{"formula": "rhombohedral scandium monofluoride", "sg": "R-3m", "xc": "DFT-r2SCAN", "maximum local magnetic moment [Bohr magnetons]": 0.52, "net magnetization [T]": 0.00, "spin polarization ratio at the Fermi energy (absolute value) [%]": 0.00, "magnetic energy difference ΔE = E_other − E_FM (lowest-energy other order) [meV per magnetic atom]": -5.2}
{"formula": "tetragonal Au₂F₈Sr", "sg": "I422", "xc": "DFT-HSE06", "calculated band gap E_g [eV]": 4.4}
{"formula": "orthorhombic La₃Pd₅Si (010) surface", "sg": "Imma", "xc": "DFT-r2SCAN", "surface energy [J/m2]": 1.2}
{"formula": "orthorhombic C₄Hf₅N", "sg": "Immm", "xc": "DFT-r2SCAN", "V/N [A^3/atom]": 12}
{"formula": "monoclinic Cu₂GeO₃", "sg": "Cc", "case": "nitrogen at the oxygen position", "xc": "derived from HSE06, and from the study of a defect (r2SCAN, against HSE06's band edges)", "depth of the dopant acceptor level from the nearest band edge [eV]": 0.24}
{"formula": "monoclinic Cu₃KSe₂", "sg": "C2/m", "case": "neutral copper vacancy", "xc": "DFT-r2SCAN", "vacancy-induced Δμ_tot [Bohr magnetons]": 0.00}
{"formula": "CaCu3O4", "sg": "Pm-3n", "xc": "r2SCAN+U", "B_0 [GPa]": 166}
{"formula": "ScCo", "sg": "Pm-3m", "xc": "DFT-r2SCAN", "mass density [g/cm3]": 5.58, "cohesive energy of the solid [eV atom⁻¹]": 4.67, "electronic density of states at the Fermi level N(E_F) [per eV per atom]": 0.285}
{"formula": "Y2Ti3O8Cl2", "sg": "Pbcn", "xc": "DFT-HSE06", "calculated minimum direct energy gap [eV]": 4.49, "bandgap calculated with spin–orbit coupling (SOC) [eV]": 4.47}
{"formula": "Ti3W2O12", "sg": "Pbcn", "case": "interstitial Zn", "xc": "the study of a defect (r2SCAN, against HSE06's band edges, with one trapped carrier's self-interaction removed)", "energy of formation of the defect with the Fermi energy at the gap centre, in the growth limit that favours it [eV]": -1.48, "interstitial E_f at E_F = E_g/2 (elemental chemical potential) [eV]": -2.78}
{"formula": "BaAg2SiTe4", "sg": "I222", "xc": "r2SCAN+rVV10", "total magnetic moment per atom [μ_B/atom]": 0.0}
{"formula": "Sc2Hf2N3", "sg": "C2/m", "xc": "DFT-r2SCAN", "surface energy of the most stable facet and termination in the N-rich limit [J/m2]": 1.77, "work function Φ for the most stable facet and termination at the N-rich limit [eV]": 3.05}
{"formula": "hexagonal iridium monoboride (30-31) surface", "sg": "P-6m2", "xc": "DFT-PBEsol", "surface energy [J/m2]": 2.3}
{"formula": "L21 GaNi₂Ti", "xc": "DFT-r2SCAN", "B_0 [GPa]": 183}
{"formula": "orthorhombic Mo₇O₄₈PoSc₁₆", "sg": "Fmmm", "xc": "r2SCANh", "total magnetic moment per atom [μ_B/atom]": 0.0}
{"formula": "cubic ordered W₀.₅Mo₀.₅", "sg": "Fd-3m", "xc": "MS2", "V/N [A^3/atom]": 16}